Relaxed structures from a DFT study of these cases:
- an O vacancy with added F near the interface of monoclinic HfO2(001) on amorphous SiO2
- an O vacancy near the interface of monoclinic HfO2(001) on amorphous SiO2

They can include metastable forms and reference structures, such as a clean host or a free molecule. Learned potentials proposed many of the starting structures, and made any amorphous part.

A periodic cell (FHf50O177Si39, charge +1), relaxed in r2SCAN:
267
Lattice="11.4649 0 0 0.1224 11.5557 0 0 0 26.6217" pbc="T T T"
O 0.549 4.072 0.031
O 10.49 1.829 0.087
O 2.881 8.638 0.086
O 7.935 8.845 0.112
O 3.449 11.313 0.089
O 1.173 6.726 0.2
O 6.114 4.156 0.292
O 2.774 2.284 0.504
O 9.651 5.269 0.541
O 0.583 9.299 0.503
O 7.447 0.252 0.598
O 5.453 7 0.745
Hf 5.675 11.397 0.653
Hf 3.542 6.768 0.931
Hf 9.989 9.007 0.963
Hf 0.774 2.218 1.206
Hf 7.734 4.485 1.213
Hf 9.115 0.782 1.383
Hf 4.698 3.178 1.372
Hf 2.393 10.085 1.542
Hf 0.123 5.569 1.566
O 3.585 4.888 1.747
Hf 6.807 7.993 1.663
O 1.181 0.303 1.78
O 8.288 2.681 1.797
O 5.823 9.727 1.877
O 10.621 7.343 2
O 5.449 1.433 2.357
O 7.728 6.155 2.439
O 10.111 10.681 2.393
O 0.889 3.758 2.532
O 3.266 8.337 2.56
O 10.798 1.73 2.736
O 8.597 8.659 2.719
O 6.275 4.008 2.81
O 1.648 6.257 2.827
O 3.821 10.946 2.8
O 3.505 2.829 3.223
O 10.307 5.098 3.225
O 8.115 0.543 3.266
O 1.215 9.714 3.261
O 5.87 7.57 3.486
Hf 0.309 11.535 3.646
Hf 7.111 2.272 3.665
Hf 2.588 4.599 3.685
Hf 9.472 6.95 3.69
Hf 4.809 9.333 3.744
Hf 3.942 1.037 4.022
Hf 10.831 3.336 4.136
Hf 6.291 5.673 4.142
Hf 1.746 7.917 4.113
Hf 8.64 10.293 4.082
O 1.907 0.745 4.432
O 6.625 10.028 4.449
O 8.826 3 4.507
O 4.292 5.37 4.462
O 11.199 7.533 4.57
O 5.832 1.295 5.037
O 1.274 3.608 5.098
O 8.184 5.909 5.092
O 3.61 8.229 5.148
O 10.516 10.53 5.051
O 11.12 1.449 5.357
O 6.564 3.756 5.383
O 2.029 6.048 5.416
O 8.917 8.37 5.368
O 4.343 10.701 5.369
O 3.558 2.024 5.901
O 10.456 4.373 5.94
O 1.327 8.97 5.915
O 8.246 11.298 5.921
O 5.919 6.561 6.034
Hf 1.563 1.698 6.293
Hf 8.446 4.024 6.325
Hf 10.821 8.592 6.327
Hf 6.248 10.947 6.292
Hf 3.897 6.32 6.351
Hf 9.869 0.401 6.71
Hf 5.28 2.719 6.706
Hf 7.656 7.328 6.749
Hf 3.063 9.637 6.739
Hf 0.734 5.014 6.766
O 4.313 4.494 7.136
O 6.647 9.097 7.069
O 2.115 11.434 7.108
O 8.962 2.233 7.176
O 11.301 6.825 7.241
O 6.17 1.024 7.686
O 1.605 3.313 7.718
O 8.518 5.634 7.731
O 3.944 7.926 7.739
O 10.841 10.252 7.662
O 0.051 1.24 7.998
O 6.973 3.588 7.996
O 2.394 5.872 8.041
O 9.322 8.151 8.02
O 4.734 10.502 7.975
O 8.766 0.056 8.509
O 4.209 2.382 8.535
O 1.949 9.257 8.514
O 11.081 4.638 8.602
O 6.598 7.013 8.644
Hf 7.862 1.847 8.921
Hf 5.606 8.778 8.912
Hf 1.043 11.078 8.94
Hf 3.256 4.156 8.967
Hf 10.189 6.462 9.031
Hf 4.663 0.585 9.32
Hf 9.382 9.805 9.3
Hf 0.088 2.826 9.393
Hf 7.04 5.184 9.369
Hf 2.421 7.49 9.388
O 7.365 9.48 9.648
O 2.68 0.17 9.772
O 5.035 4.912 9.803
O 0.47 7.013 9.949
O 9.557 2.35 9.979
O 11.214 10.024 10.238
O 6.567 0.838 10.305
O 1.935 3.12 10.315
O 8.905 5.326 10.304
O 4.322 7.729 10.334
O 0.405 0.924 10.624
O 7.218 3.33 10.586
O 2.776 5.557 10.642
O 5.114 10.178 10.587
O 9.598 7.872 10.776
O 4.273 1.687 11.07
O 2.006 8.83 11.083
O 8.947 10.903 11.068
O 11.151 3.879 11.239
Hf 9.107 3.712 11.521
O 6.694 6.174 11.475
Hf 7.078 10.418 11.456
Hf 2.3 1.188 11.598
Hf 4.707 5.926 11.553
Hf 11.505 8.147 11.728
Hf 3.683 9.388 11.831
Hf 6.039 2.165 11.884
Hf 1.453 4.579 11.998
Hf 10.692 11.376 11.978
Hf 8.315 7.106 12.439
O 7.275 8.787 12.446
O 3.271 11.177 12.433
O 5.081 3.985 12.474
O 1.475 6.849 12.625
O 2.532 2.981 12.839
O 11.054 9.704 12.815
O 6.106 0.128 12.879
O 4.003 7.665 12.95
O 7.861 2.517 12.951
O 0.766 0.577 13.118
O 9.129 5.011 13.055
O 10.423 7.031 13.178
O 3.291 5.311 13.301
O 9.302 0.458 13.446
Si 3.923 3.491 13.578
O 0.36 4.793 13.606
Si 2.744 6.834 13.62
O 4.756 1.946 13.698
F 10.186 2.758 13.831
Si 10.444 5.533 13.924
Si 8.88 1.85 14.072
O 1.802 9.767 14.219
Si 5.312 0.501 14.256
O 8.088 7.036 14.422
Si 1.097 11.267 14.466
O 4.431 10.996 14.925
O 3.879 3.718 15.147
O 2.472 7.376 15.114
O 11.19 11.042 15.303
O 6.373 0.729 15.416
O 2.008 0.483 15.455
O 10.25 5.264 15.51
O 9.28 9.107 15.5
O 8.44 2.086 15.619
Si 1.875 8.824 15.564
Si 8.395 7.765 15.82
O 0.381 8.683 16.135
Si 10.615 9.761 16.123
Si 3.338 11.187 16.131
Si 7.035 1.79 16.422
O 6.107 3.119 16.525
O 6.975 8.044 16.511
Si 4.642 3.837 16.552
O 2.827 9.697 16.56
O 4.766 5.426 16.769
Si 10.306 5.788 17.044
O 9.194 6.958 17.005
O 3.758 0.508 17.367
O 0.319 6.36 17.369
O 3.643 3.152 17.613
O 10.276 10.205 17.617
O 4.722 7.94 17.704
O 6.46 10.117 17.837
O 7.167 1.087 17.87
Si 6.24 8.521 17.85
Si 4.303 6.394 17.98
Si 3.242 1.753 18.305
O 10.044 4.707 18.256
O 2.737 6.261 18.253
O 1.659 1.633 18.578
Si 1.216 6.464 18.707
Si 7.08 11.284 18.771
Si 10.106 10.713 19.128
O 5.139 5.842 19.243
O 10.836 0.505 19.303
O 6.771 7.913 19.277
O 1.081 7.893 19.424
O 8.526 10.929 19.403
O 4.043 1.721 19.686
Si 10.8 4.44 19.704
O 0.687 5.335 19.732
Si 0.536 1.515 19.755
O 11.254 2.921 19.929
O 5.981 11.385 19.944
Si 6.272 6.602 20.099
O 10.71 9.619 20.152
O 7.51 5.612 20.351
Si 0.702 9.003 20.506
O 1.879 10.132 20.452
Si 4.852 0.807 20.73
O 9.868 4.829 20.972
O 1.266 1.028 21.136
O 5.864 1.754 21.538
O 5.544 6.908 21.529
O 3.715 0.016 21.6
Si 8.4 5.053 21.581
Si 2.235 11.256 21.582
O 5.25 4.249 21.931
O 0.63 8.455 22.034
O 7.768 3.64 22.13
Si 6.265 3.06 22.369
Si 5.066 5.74 22.549
O 8.367 6.184 22.767
O 1.704 10.635 23.01
O 3.567 5.859 23.082
Si 0.768 9.327 23.393
O 6.063 2.549 23.905
O 6.021 5.798 23.857
O 10.783 9.782 23.931
Si 7.405 6.579 24.028
O 10.14 0.679 24.312
O 1.686 4.736 24.32
O 7.116 8.142 24.274
O 11.271 2.962 24.395
Si 3.209 5.196 24.526
O 8.285 10.394 24.484
O 3.535 1.423 24.574
O 1.353 8.403 24.585
O 10.674 5.464 24.755
Si 9.817 10.742 24.782
Si 4.8 2.447 24.887
O 4.093 3.889 24.919
Si 0.335 4.35 25.043
Si 11.1 1.593 25.188
Si 7.276 9.405 25.287
O 8.113 5.997 25.378
O 1.128 1.043 25.669
O 3.449 6.233 25.688
O 5.939 10.189 25.698
Si 9.675 6.185 25.791
Si 2.764 1.08 25.963
O 10.127 7.698 26.005
Si 1.383 8.208 26.181
O 5.207 1.827 26.355
O 9.977 10.749 26.405

A periodic cell (FHf50O177Si39, net moment 1 μB), relaxed in r2SCAN:
267
Lattice="11.4649 0 0 0.1224 11.5557 0 0 0 26.6217" pbc="T T T"
O 0.535 4.076 0.017
O 10.477 1.837 0.065
O 2.883 8.639 0.057
O 7.94 8.856 0.113
O 3.442 11.31 0.064
O 1.191 6.716 0.188
O 6.118 4.157 0.267
O 2.77 2.287 0.486
O 9.65 5.272 0.54
O 0.586 9.295 0.484
O 7.443 0.248 0.616
O 5.481 7.004 0.728
Hf 5.665 11.407 0.676
Hf 3.567 6.777 0.896
Hf 9.995 9.014 0.958
Hf 0.768 2.231 1.185
Hf 7.731 4.495 1.203
Hf 9.119 0.79 1.378
Hf 4.707 3.188 1.352
Hf 2.405 10.093 1.521
Hf 0.137 5.58 1.562
O 1.18 0.307 1.74
O 3.597 4.904 1.714
Hf 6.833 7.986 1.669
O 8.289 2.69 1.768
O 5.854 9.72 1.866
O 10.633 7.353 1.98
O 5.471 1.451 2.335
O 7.755 6.16 2.446
O 10.127 10.69 2.375
O 0.914 3.769 2.511
O 3.295 8.35 2.535
O 10.807 1.752 2.705
O 8.62 8.668 2.721
O 3.864 10.971 2.738
O 6.288 4.03 2.792
O 1.668 6.274 2.811
O 3.549 2.861 3.205
O 10.357 5.135 3.238
O 8.158 0.571 3.284
O 1.257 9.741 3.252
O 5.897 7.582 3.485
Hf 0.213 0.005 3.62
Hf 7.145 2.306 3.66
Hf 2.623 4.625 3.668
Hf 9.507 6.974 3.7
Hf 4.839 9.352 3.719
Hf 3.98 1.056 3.997
Hf 10.861 3.357 4.125
Hf 1.781 7.934 4.104
Hf 8.671 10.304 4.085
Hf 6.331 5.685 4.153
O 1.938 0.802 4.364
O 4.328 5.397 4.447
O 6.656 10.044 4.426
O 8.853 3.079 4.452
O 11.234 7.586 4.536
O 5.874 1.314 5.009
O 10.556 10.563 5.022
O 1.318 3.644 5.069
O 8.234 5.931 5.103
O 3.659 8.251 5.135
O 11.148 1.479 5.296
O 4.371 10.732 5.312
O 6.601 3.783 5.362
O 2.07 6.085 5.396
O 8.962 8.385 5.386
O 3.599 2.044 5.875
O 1.373 8.965 5.909
O 8.288 11.251 5.948
O 10.508 4.345 5.965
O 5.974 6.568 6.048
Hf 1.595 1.752 6.241
Hf 8.483 4.061 6.326
Hf 10.864 8.62 6.332
Hf 6.278 10.952 6.277
Hf 3.941 6.345 6.35
Hf 9.91 0.444 6.669
Hf 5.32 2.744 6.69
Hf 3.124 9.66 6.711
Hf 0.781 5.073 6.759
Hf 7.714 7.331 6.789
O 8.896 2.212 7.039
O 6.695 9.091 7.05
O 2.128 11.447 6.986
O 4.366 4.524 7.115
O 11.277 6.839 7.179
O 6.221 1.047 7.636
O 10.874 10.289 7.627
O 1.658 3.352 7.681
O 4.02 7.95 7.74
O 8.592 5.636 7.768
O 0.101 1.308 7.893
O 4.793 10.522 7.901
O 6.99 3.642 7.991
O 2.467 5.913 8.016
O 9.362 8.187 8.096
O 8.901 0.16 8.548
O 4.289 2.435 8.518
O 2.044 9.319 8.485
O 11.224 4.748 8.628
O 6.681 7.026 8.695
Hf 1.117 11.13 8.816
Hf 7.896 1.925 8.897
Hf 5.668 8.798 8.916
Hf 3.318 4.196 8.962
Hf 10.238 6.487 9.076
Hf 4.756 0.61 9.274
Hf 0.165 2.893 9.325
Hf 9.358 9.906 9.292
Hf 7.054 5.18 9.447
Hf 2.557 7.55 9.396
O 2.734 0.278 9.589
O 7.397 9.595 9.6
O 9.611 2.689 9.663
O 0.562 7.171 9.784
O 5.047 4.892 9.875
O 6.649 0.858 10.234
O 11.293 10.067 10.186
O 2.026 3.165 10.282
O 8.903 5.397 10.414
O 4.469 7.718 10.383
O 0.456 0.943 10.47
O 5.143 10.231 10.481
O 7.332 3.301 10.579
O 2.766 5.62 10.667
O 9.805 7.703 10.936
O 4.356 1.603 11.057
O 2.173 8.793 11.062
O 11.254 3.84 11.25
O 8.985 10.802 11.162
Hf 2.343 1.178 11.457
Hf 9.222 3.642 11.568
O 6.66 6.024 11.585
Hf 0.257 8.314 11.555
Hf 7.02 10.411 11.556
Hf 4.629 5.888 11.682
Hf 10.802 11.377 11.785
Hf 6.17 2.155 11.895
Hf 3.933 9.443 11.94
F 9.653 1.608 11.966
Hf 1.531 4.502 12.052
O 7.409 8.617 12.183
Hf 8.356 6.938 12.299
O 3.013 11.098 12.279
O 4.989 3.875 12.578
O 1.179 6.906 12.727
O 11.007 9.688 12.742
O 2.549 2.818 12.779
O 6.754 0.479 12.851
O 9.593 5.144 13.023
O 3.861 7.63 12.955
O 0.659 0.623 13.08
O 7.785 2.944 13.105
O 5.453 10.225 13.133
O 3.131 5.38 13.272
O 4.82 1.627 13.617
Si 3.963 3.037 13.572
Si 2.558 6.867 13.62
O 0.593 4.567 13.791
Si 5.45 0.067 14.087
O 10.075 2.915 14.194
Si 10.535 4.478 14.237
Si 8.633 2.154 14.319
O 8.487 7.14 14.29
O 1.664 9.833 14.254
Si 0.971 11.337 14.448
O 3.624 3.429 15.062
O 2.294 7.425 15.116
O 4.314 11.142 15.052
O 10.979 11.128 15.157
O 6.469 0.397 15.342
O 1.819 0.498 15.534
Si 1.745 8.885 15.587
O 9.154 9.252 15.695
O 8.025 2.383 15.823
O 10.348 4.946 15.756
Si 8.51 7.757 15.769
O 0.253 8.82 16.204
Si 10.524 9.94 16.171
Si 3.204 11.217 16.17
Si 6.747 1.556 16.424
O 7.021 7.827 16.396
Si 4.255 3.572 16.528
O 5.581 2.665 16.616
O 2.728 9.7 16.586
O 4.51 5.156 16.683
O 9.336 6.94 16.924
Si 10.383 5.739 17.154
O 3.554 0.437 17.501
O 0.398 6.326 17.461
O 3.162 3.068 17.605
O 4.747 7.685 17.565
O 10.326 10.577 17.629
Si 6.248 8.301 17.724
O 6.381 9.9 17.809
O 7.024 0.878 17.864
Si 4.301 6.167 17.923
Si 3.004 1.667 18.398
O 2.795 6.139 18.442
O 10.047 4.792 18.452
O 1.457 1.418 18.775
Si 1.275 6.443 18.815
Si 6.946 11.089 18.753
O 5.277 5.587 19.077
O 6.799 7.712 19.154
Si 9.999 10.731 19.195
O 8.393 10.74 19.411
O 1.195 7.912 19.458
O 10.573 0.532 19.718
O 3.949 1.745 19.699
Si 10.82 4.486 19.869
O 0.7 5.386 19.893
O 5.817 11.266 19.898
Si 0.382 1.48 19.988
Si 6.299 6.423 19.998
O 10.669 9.514 20.03
O 11.25 2.96 20.069
O 7.554 5.501 20.375
Si 0.677 9.017 20.486
O 1.778 10.22 20.486
Si 4.787 0.783 20.687
O 9.908 4.842 21.157
O 1.168 1.053 21.36
O 5.882 1.698 21.447
O 5.486 6.778 21.375
O 3.662 0.044 21.624
Si 8.4 5.014 21.66
Si 2.187 11.277 21.663
O 5.236 4.173 21.92
O 0.577 8.473 22.018
O 7.761 3.594 22.185
Si 6.256 2.982 22.334
Si 5.041 5.682 22.484
O 8.329 6.183 22.801
O 3.547 5.815 23.03
O 1.726 10.582 23.078
Si 0.746 9.298 23.4
O 5.978 5.817 23.804
O 6.027 2.452 23.859
O 10.769 9.774 23.938
Si 7.358 6.581 24.048
O 10.128 0.678 24.295
O 1.677 4.746 24.322
O 7.078 8.143 24.298
O 11.263 2.966 24.377
Si 3.21 5.186 24.497
O 8.274 10.39 24.48
O 3.505 1.413 24.557
O 1.32 8.345 24.571
O 10.645 5.458 24.745
Si 9.805 10.744 24.777
Si 4.779 2.42 24.861
O 4.099 3.876 24.875
Si 0.319 4.355 25.031
Si 11.087 1.597 25.17
Si 7.263 9.415 25.299
O 8.079 5.996 25.396
O 3.477 6.229 25.65
O 1.113 1.047 25.653
O 5.932 10.207 25.708
Si 9.654 6.184 25.789
Si 2.747 1.077 25.951
O 10.113 7.694 25.996
Si 1.383 8.197 26.171
O 5.196 1.824 26.335
O 9.974 10.758 26.397

A periodic cell (FHf50O177Si39, net moment 1 μB), relaxed in r2SCAN:
267
Lattice="11.4649 0 0 0.1224 11.5557 0 0 0 26.6217" pbc="T T T"
O 0.542 4.092 0.042
O 10.501 1.846 0.091
O 2.895 8.657 0.093
O 7.949 8.845 0.098
O 3.461 11.333 0.077
O 1.19 6.742 0.208
O 6.168 4.175 0.286
O 2.793 2.31 0.503
O 9.659 5.309 0.519
O 0.6 9.326 0.518
O 7.463 0.257 0.624
Hf 5.689 11.412 0.681
O 5.472 7.021 0.753
Hf 3.561 6.794 0.954
Hf 10.007 9.031 0.971
Hf 0.792 2.251 1.209
Hf 7.773 4.506 1.228
Hf 9.137 0.801 1.395
Hf 4.746 3.205 1.375
Hf 2.427 10.118 1.546
Hf 0.15 5.597 1.577
O 3.63 4.909 1.74
Hf 6.841 7.999 1.669
O 1.208 0.331 1.762
O 8.321 2.7 1.789
O 5.874 9.739 1.88
O 10.648 7.369 1.99
O 5.497 1.464 2.356
O 10.151 10.707 2.394
O 0.936 3.789 2.532
O 7.771 6.181 2.451
O 3.314 8.375 2.565
O 10.831 1.769 2.725
O 8.633 8.689 2.712
O 6.314 4.041 2.809
O 1.705 6.294 2.808
O 3.887 10.99 2.761
O 3.573 2.874 3.224
O 10.361 5.143 3.232
O 8.172 0.583 3.29
O 1.276 9.762 3.27
O 5.916 7.601 3.492
Hf 0.237 0.027 3.643
Hf 7.169 2.319 3.678
Hf 2.649 4.64 3.686
Hf 9.52 6.994 3.703
Hf 4.863 9.371 3.74
Hf 4.006 1.075 4.02
Hf 10.886 3.374 4.143
Hf 1.803 7.954 4.123
Hf 8.692 10.319 4.091
Hf 6.346 5.707 4.163
O 1.966 0.815 4.391
O 6.679 10.058 4.444
O 8.879 3.088 4.471
O 4.348 5.415 4.464
O 11.255 7.591 4.546
O 5.9 1.334 5.031
O 10.579 10.574 5.038
O 1.342 3.663 5.087
O 8.25 5.95 5.103
O 3.682 8.272 5.155
O 11.175 1.492 5.316
O 4.399 10.75 5.337
O 6.625 3.805 5.375
O 2.096 6.11 5.401
O 8.976 8.409 5.361
O 3.629 2.069 5.897
O 1.396 8.999 5.914
O 8.313 11.284 5.939
O 10.531 4.388 5.963
O 5.989 6.61 6.045
Hf 1.623 1.767 6.264
Hf 8.508 4.079 6.334
Hf 10.88 8.658 6.327
Hf 6.308 10.981 6.29
Hf 3.96 6.384 6.369
Hf 9.935 0.441 6.696
Hf 5.352 2.77 6.71
Hf 3.139 9.679 6.736
Hf 0.808 5.101 6.77
Hf 7.732 7.366 6.777
O 2.174 11.476 7.025
O 8.938 2.224 7.052
O 4.404 4.556 7.127
O 6.736 9.139 7.087
O 11.349 6.896 7.206
O 10.922 10.302 7.642
O 6.248 1.066 7.656
O 1.697 3.383 7.692
O 8.613 5.679 7.748
O 4.038 7.985 7.761
O 0.137 1.328 7.914
O 4.817 10.549 7.927
O 7.047 3.655 7.992
O 2.486 5.952 8.028
O 9.38 8.231 8.023
O 8.895 0.128 8.54
O 4.326 2.456 8.543
O 2.047 9.338 8.509
O 11.239 4.78 8.607
O 6.693 7.055 8.675
Hf 7.952 1.909 8.885
Hf 5.695 8.829 8.93
Hf 1.129 11.157 8.855
Hf 3.37 4.242 8.966
Hf 10.277 6.561 9.054
Hf 4.762 0.623 9.285
Hf 0.229 2.946 9.325
Hf 7.144 5.234 9.426
Hf 9.415 9.856 9.357
Hf 2.522 7.584 9.451
O 2.761 0.284 9.655
O 9.671 2.646 9.662
O 7.425 9.564 9.71
O 5.133 4.903 9.87
O 0.564 7.153 9.918
O 11.296 10.188 10.203
O 6.654 0.86 10.263
O 2.099 3.2 10.287
O 9 5.471 10.368
O 4.469 7.752 10.392
O 0.508 1.046 10.504
O 5.165 10.249 10.51
O 7.369 3.328 10.565
O 2.867 5.638 10.624
O 9.739 7.978 10.725
O 4.398 1.626 11.093
O 2.14 8.866 11.112
O 11.328 3.93 11.209
O 8.982 10.984 11.157
Hf 2.362 1.234 11.502
Hf 9.3 3.649 11.522
O 6.752 6.121 11.51
Hf 4.752 5.955 11.619
Hf 7.082 10.441 11.603
Hf 0.153 8.284 11.736
Hf 10.668 0.008 11.772
Hf 6.213 2.19 11.814
Hf 3.879 9.489 11.904
Hf 1.612 4.612 12.02
Hf 8.465 7.018 12.345
O 7.557 8.746 12.35
O 3.049 11.174 12.36
O 5.123 3.813 12.582
O 1.51 6.892 12.584
O 11.026 9.869 12.72
O 2.597 2.895 12.813
O 7.155 0.616 12.976
O 7.95 2.887 13.018
O 9.397 4.963 13.044
O 4.055 7.73 12.995
O 0.67 0.654 13.136
O 5.48 10.459 13.09
O 3.357 5.403 13.248
O 10.524 7.09 13.177
Si 4.036 3.054 13.563
O 0.514 4.782 13.64
Si 2.776 6.889 13.588
F 9.591 0.874 13.663
O 4.785 1.542 13.663
Si 8.16 1.547 13.87
Si 10.625 5.589 13.92
O 1.629 9.761 14.235
O 8.062 6.903 14.318
Si 5.164 11.535 14.262
Si 0.861 11.236 14.432
O 3.804 3.478 15.062
O 2.379 7.376 15.083
O 3.964 10.867 15.076
O 10.915 10.936 15.2
O 6.099 0.187 15.465
O 8.006 1.77 15.454
O 10.43 5.385 15.52
Si 1.626 8.749 15.523
O 8.989 9.064 15.517
O 1.62 0.422 15.604
Si 8.202 7.641 15.727
O 11.546 8.509 15.909
Si 10.392 9.658 16.037
Si 2.92 11.085 16.273
Si 6.717 1.355 16.384
O 6.741 7.888 16.359
Si 4.429 3.561 16.532
O 5.783 2.664 16.58
O 2.381 9.598 16.696
O 4.671 5.131 16.783
O 8.962 6.84 16.948
Si 10.213 5.828 17.059
O 3.445 0.326 17.509
O 3.309 2.99 17.539
O 11.532 6.578 17.622
O 4.535 7.694 17.614
O 10.217 10.118 17.563
Si 6.045 8.297 17.741
O 7.082 0.762 17.834
Si 4.136 6.15 17.925
O 6.228 9.886 17.881
O 2.557 6.01 18.11
O 9.979 4.635 18.179
Si 3.003 1.639 18.36
O 1.435 1.527 18.693
Si 1.145 6.349 18.791
Si 6.946 11.014 18.788
O 6.635 7.66 19.127
Si 9.997 10.476 19.107
O 4.915 5.67 19.259
O 8.396 10.586 19.387
O 10.639 0.298 19.451
Si 10.674 4.329 19.645
O 3.944 1.689 19.657
O 0.626 5.117 19.7
O 1.295 7.679 19.676
Si 0.296 1.385 19.839
O 10.963 2.774 19.925
Si 6.115 6.423 20.029
O 10.684 9.32 20.014
O 5.875 11.288 19.965
O 7.352 5.435 20.293
Si 0.689 8.878 20.543
O 1.761 10.107 20.48
Si 4.757 0.768 20.7
O 9.768 4.827 20.894
O 1.076 0.974 21.221
O 5.78 1.725 21.491
Si 8.305 4.997 21.524
O 5.472 6.838 21.469
O 3.597 0.021 21.582
Si 2.124 11.234 21.606
O 5.207 4.212 21.979
O 7.727 3.577 22.116
O 0.55 8.433 22.096
Si 6.221 3.003 22.352
Si 5.034 5.72 22.559
O 8.288 6.175 22.664
O 1.668 10.607 23.05
O 3.545 5.857 23.107
Si 0.726 9.313 23.436
O 6.005 5.844 23.849
O 6.06 2.476 23.884
Si 7.405 6.607 23.975
O 10.747 9.78 23.968
O 7.136 8.175 24.238
O 10.148 0.694 24.315
O 11.241 2.99 24.404
O 1.721 4.678 24.354
O 8.268 10.439 24.5
O 3.537 1.444 24.578
Si 3.227 5.189 24.559
O 1.342 8.399 24.611
O 10.725 5.513 24.746
Si 9.802 10.77 24.802
Si 4.816 2.441 24.893
O 4.155 3.904 24.927
Si 0.341 4.363 25.053
Si 11.101 1.615 25.193
O 8.16 6.03 25.294
Si 7.275 9.418 25.287
O 1.137 1.078 25.66
O 3.458 6.233 25.712
O 5.94 10.196 25.716
Si 9.701 6.224 25.769
Si 2.77 1.104 25.969
O 10.154 7.734 26.001
Si 1.393 8.227 26.206
O 5.231 1.838 26.361
O 9.978 10.779 26.419
